compound, space group, case, functional, remark, result
InGaAl2O6, No. 164, "cadmium dopant on an aluminum site (CdAl), 1 of 8 replaced", PET-OMat-S (machine-learned potential), -, substitution energy 6.9 eV
InGaSe2, No. 12, -, PBE+D3(BJ), -, cell length a 11.93 angstrom; cell length b 3.968 angstrom; unit cell dimension c 9.410 angstrom; crystal density 5.798 g/cm3; average distance from each atom to its closest neighbor 2.585 angstrom; conventional-cell β 118.2 deg
molybdenum diselenide (MoSe2), No. 194, "iron dopant on a molybdenum site (FeMo), doped at 1 in 8, biaxially strained by -3% in the (0001) plane", vdW-DF-C09, doubtful, net μ_spin per cell 2 μB
GeC3, No. 115, -, DFT (PBE), -, crystal density 5.180 g/cm3; average distance from each atom to its closest neighbor 1.729 angstrom; mean Ge–neighbor distance (4 nearest neighbors) 1.914 angstrom; mean C–neighbor distance (4 nearest neighbors) 1.749 angstrom
InGaAlAs3(0 1 0) surface, No. 44, 4.1 Å thick film, DFT (PBEsol), -, EA 3.9 eV
Ge3Si3N8, C2, "B substituting for Si (site 2 of 2), 1 in 6", DFT (PBE), -, net μ_spin per cell 0.991 μB; maximum site-projected spin moment 0.164 μB
K3AgH2N2, No. 160, -, SevenNet-0 (machine-learned potential), -, atomic volume 19 Å3/atom
SnGe2Si7C2, No. 8, -, GFN1-xTB (tight binding), -, atomic volume 19 Å3/atom